Computed values

Heusler TaRu2Al (#225) by GGA-PBE -> B_0 241 GPa